DFT results

| Crystal | Space group | Case | Functional | Remark | Result |
|---|---|---|---|---|---|
| VNbMo2O10 | P4mm | neutral C interstitial, 28-atom supercell | r2SCAN | doubtful | spin polarisation near the Fermi level -22.53 %; M_tot per cell 0.453 μB |
| Ba9In4N | P-1 | neutral antisite Ba on the In sublattice, 28-atom supercell | HSE06 | - | density of states N(E) averaged over approximately E_F ± 0.4 eV 0.787 states/eV per atom |
| Co5Pt6Cu | Cmmm | (0 1 0)-oriented surface, 11.4 Å thick film | PBEsol | - | surface energy 2.61 J m⁻² |
| MnSbS2Cl | Pnma | (010) surface, 5.7 Å film | sX-LDA | not the ground state | VBM depth below vacuum 6.30 eV |
| Nb4GaC2 | R-3m | neutral antisite Ga on the C sublattice, 28-atom supercell | r2SCAN | - | average outward breathing displacement of the defect's nearest neighbours 0.194 angstrom; max. displacement of host atoms 0.218 angstrom |
| LaYInGa | F-43m | (110) surface, 5.3 Å film | r2SCAN+SOC | - | surface energy 0.89 J m⁻² |
| Ti7AgC8 | P4/mmm | two solute atoms far from each other | PBEsol | - | density of states N(E) averaged over approximately E_F ± 0.4 eV 0.235 states/eV per atom; E_int of the pair (< 0 for attraction) -0.295 eV |
| Hf4Ir3Cu | Pmm2 | Mn dopant on a Cu site, 1 out of 4 | r2SCAN | - | density of states N(E) averaged over approximately E_F ± 0.4 eV 0.624 states/eV per atom |
| Pd2Ni6N | - | film, in (111) orientation,, ≈8-Å-thick layer, indices in the ordered crystal's lattice basis | PBEsol+DMFT | - | largest paramagnetic-state d-shell local moment at long times 0.457 μB; largest instantaneous d-shell magnetic moment 1.071 μB; quasiparticle mass renormalisation 2.201 |
| Cr2Ru | Fd-3m | neutral He interstitial, 24-atom supercell | r2SCAN | - | max. displacement of host atoms 0.203 angstrom |
| cubic diamond (carbon) | - | substitutional Cl dopant, 1 out of 54 | PBEsol+D3(BJ) | doubtful | M_tot per cell 0.331 μB; largest atomic spin magnetic moment 0.035 μB |
| Ga5Al3N8 | R3m | - | HSE06 | - | calculated largest eigenvalue gap in the neighborhood of the Fermi level 3.469 eV; calculated HOMO-LUMO gap 3.469 eV |